Calculated properties

With DFT-r2SCAN, we obtain for the Mössbauer hyperfine parameters of 193Ir in La₂Ir₄PdGe₃ [P4̄m2] a mean isomer shift against Ir metal of 0.17 mm/s. Calculations on Fe6Ni5Pd [Cmmm] with DFT-r2SCAN (remark: metallic, and in good metals electrons carry most of the heat) yield a bulk over shear modulus of 2.46, a longitudinal sound speed of 5.81 km/s, a transverse sound speed of 2.98 km/s, a mean sound speed of 3.34 km/s, a Debye temperature of 439 K and a minimum lattice thermal conductivity of 1.3 W/(m K). With r2SCAN+rVV10, we obtain for RbAgZrTe₃ [P2₁/m] an electrons per atom (filled shells, Rb 4p) of 6.0, a band centre from the valence band top (filled shells, Rb 4p) of -11.69 eV, an electrons per atom (filled shells, Ag 4d) of 9.9, a band centre from the valence band top (filled shells, Ag 4d) of -4.64 eV, an electrons per atom (filled shells, Zr 4d) of 2.8 and a band centre from the valence band top (filled shells, Zr 4d) of -2.82 eV. With DFT-r2SCAN, we obtain for Li₂BaCaAs₂ [P3̄m1] a hole mass (in the ab plane) of 0.65 m_e and a hole mass (along c) of 0.15 m_e. With DFT-r2SCAN, we obtain for HfCu₃ [Pmmn] a reflectance (450 nm) of 48 %, a reflectance (550 nm) of 49 %, a reflectance (633 nm) of 53 % and a reflectance (650 nm) of 54 %. With r2SCAN+rVV10, we obtain for CePrBr5 [P21/m] an effective density of valence states at 300 K of 1.4e+20 per cm³ and a distance to the next valence band of its spin of 0.01 eV. Calculations on Sc₁₂C₅O [C2/m] with DFT-r2SCAN yield a shear modulus of 43.6 GPa, a Young's modulus of 112 GPa, a Poisson ratio of 0.29, a density of 3.27 g/cm³, a hydrostatic bulk modulus of 85.7 GPa and a universal anisotropy index of 4.0. Calculations on Pd₅Au₂Te [I4/mmm] with DFT-r2SCAN yield an energy of formation of -0.16 eV/atom. With DFT-r2SCAN, we obtain for Sr₂Zn₂Ga [C2/m] an elastic constant (C11) of 56.2 GPa, an elastic constant (C12) of 26.5 GPa, an elastic constant (C13) of 13.0 GPa, an elastic constant (C22) of 71.3 GPa, an elastic constant (C23) of 20.4 GPa and an elastic constant (C33) of 57.7 GPa. With DFT-r2SCAN, we obtain for TiAgB [R-3m] a nearest neighbours (B–B) of 1.73 Å, a nearest neighbours (Ti–B) of 2.32 Å and a nearest neighbours (Ti–Ag) of 2.88 Å. With DFT-HSE06, we obtain for NaCrF₄ [P2₁/c] a calculated least direct gap of 5.08 eV. Calculations on Cs3Y3ZrS8 [R-3m] with r2SCAN+rVV10 yield a mean electron mass of 0.66 m_e. Calculations on Na₅CoH₈ [Cmmm] with DFT-HSE06 yield a calculated least direct gap of 4.25 eV and a calculated band gap with spin-orbit coupling of 3.98 eV. With DFT-r2SCAN, we obtain for Hf3Co2Au [P4/mmm] a shear modulus of 58.7 GPa, a Young's modulus of 156 GPa, a Poisson ratio of 0.33, a density of 13.8 g/cm³, a hydrostatic bulk modulus of 151 GPa and a universal anisotropy index of 0.34. With r2SCAN+rVV10, we obtain for C₁₀H₂₀I₂N₂O₂Si₂ [P2₁/c] an electrons per atom (filled shells, N 2p) of 2.9, a band centre from the valence band top (filled shells, N 2p) of -5.70 eV, an electrons per atom (filled shells, H 1s) of 0.6, a band centre from the valence band top (filled shells, H 1s) of -4.90 eV, an electrons per atom (filled shells, Si 3p) of 1.5 and a band centre from the valence band top (filled shells, Si 3p) of -3.72 eV. Calculations on Rb₂PmSmTe₄ [P2/m] with r2SCAN+rVV10 shifted to the HSE06 gap yield a refractive index at 589 nm (perpendicular to the ab plane) of 2.61, a refractive index at 589 nm (along b) of 2.94 and a refractive index at 589 nm (along a) of 2.94.